DFT results

According to r2SCAN+rVV10, K2ThC6 (No. 15) has a mean atomic volume of 19.7 A^3/atom.
At the DFT code (PBEsol) level, Si(001) + 1 As + 2 B + 1 H (structure 241321) shows an energy change from the start of -4.29 eV.
According to DFT-PBE, PtIn2 (I4/mcm) has a density of 11.14 g/cm³, an energy above the lowest-energy combination of other phases of 83 meV atom⁻¹, a cohesive energy (E_coh) of 3.78 eV atom⁻¹ and a density of states at the Fermi energy of 0.39 per eV per atom. Measurements on PtIn2 (damiaoite, Fm-3m) find a density of 10.94 g/cm³ (given as specific gravity).
According to DFT-r2SCAN, ZnNiO3 (No. 148) has a formation energy from the elements of -1.20 eV atom⁻¹.
At the HSE (25% exact exchange in Si, 33% in Ge) level, GeSi grown at 900 °C with 25% Si and Ga doping of 10^19.45 cm⁻³ shows an acceptor ionization energy EA of 0.0202 eV.
According to B3LYP-D3(BJ) saddle energies with OrbMol vibrations in transition-state theory, BMe2(SC(C)(C)C), 150 °C has a log₁₀ of the selectivity S for oxide of 0.59.
At the r2SCAN+rVV10 level, the (11-20) surface of Ra2RuH6 (P63mc) shows an E_surf of 0.82 J m-2.
According to DFT-r2SCAN, YCoGa2 (No. 63) has a density of 6.92 g/cm³, an energy above the lowest-energy combination of other phases of 75 meV atom⁻¹, a cohesive energy (E_coh) of 4.14 eV atom⁻¹ and a density of states at the Fermi energy of 0.61 per eV per atom.
According to DFT-r2SCAN, a (101) slab of SrNi2Ge2 (No. 139) (spin-restricted) has a vacuum work function of 4.34 eV.
According to DFT-HSE06, ZrO(SO4) (C2/c) has a theoretical minimum direct energy gap of 5.17 eV.
At the rev-vdW-DF2 level, YOBr (No. 59) shows a density of 4.33 g/cm³.
At the DFT-r2SCAN level, LiSi11BO24 (No. 1) shows a formation energy from the elements of -2.92 eV atom⁻¹.
According to DFT-r2SCAN, LaThAl4 (No. 191) has a density of 5.41 g/cm³, a cohesive energy (E_coh) of 4.55 eV atom⁻¹ and a density of states at the Fermi energy of 0.448 per eV per atom.
At the r2SCAN-D4 level, Cd-MOF-74 with Mg substituted at 3 of the six metal sites and F on the linker rings shows a PH3 binding strength of 79.4 kJ mol⁻¹, a density of 1.32 g/cm³ and a diameter of the largest sphere that can pass through the pores of 10 Å.
At the DFT-PBEsol level, LaPdAs (No. 194) shows a mean atomic volume of 21.6 A^3/atom.
According to DFT-HSE06, alpha-CaSiO3 (No. 15) has a theoretical band-gap energy of 6.54 eV.
According to DFT-r2SCAN, the (21-31) surface of ScMo6S8 (R-3) (remark: perhaps lowered by a distortion) has an E_surf of 0.51 J m-2.
According to DFT-r2SCAN, ThNI (No. 129) has an electronic contribution to the dielectric constant from r2SCAN of 5.58.
According to HSE06+D3, ordered WSeI0.5Br0.5 (No. 115) has a magnetization M of 0.00 Bohr magnetons per atom.
According to DFT-r2SCAN, LuYV2O8 (No. 119) has a mean atomic volume of 13.0 A^3/atom.
At the r2SCAN-D4 level, the GaIn[Co(CN)6]2 framework at an applied strain of +1% shows a density of 1.92 g/cm³ and a largest cavity diameter (LCD) of 3.74 Å.
According to DFT-HSE06, LuCuOSe (No. 129) has a theoretical band-gap energy of 2.30 eV.
According to DFT-r2SCAN, Rh2VTe4 (No. 12) has a formation energy from the elements of -0.48 eV atom⁻¹.
At the VASP (PBE) level, 20 um 3C-AlN with 4E15/cm3 doping shows a breakdown voltage of 4040 V, a peak E-field at breakdown of 2.88 MV/cm, a log₁₀ tunnelling current density at breakdown of -12.8 A/cm² and a hole impact ionization threshold energy of 3.97 eV.
At the DFT-PBE level, a (001) slab of YCo2B2 (No. 139) (spin-restricted) shows an E_surf of 1.88 J m-2.
According to r2SCAN+rVV10, TaReO6 (No. 146) has a formation energy from the elements of -2.28 eV atom⁻¹.
At the DFT-PBE level, LaNi2As2 (P4/nmm) shows a mean atomic volume of 17.3 A^3/atom.
At the DD-r2SCANH level, CaBe3O4 (No. 40) shows a theoretical band-gap energy of 7.37 eV.
According to DFT-r2SCAN, a (110) slab of tetragonal ThAs2 has a vacuum work function of 3.63 eV.
At the r2SCAN+rVV10 level, LiThSnSb (P4/nmm) shows a formation energy from the elements of -0.83 eV atom⁻¹.
According to DFT-r2SCAN, CsInO2 (No. 122) has a formation energy from the elements of -1.68 eV atom⁻¹.
According to PBE0, Sc3GaO6 (No. 148) has a theoretical band-gap energy of 7.03 eV.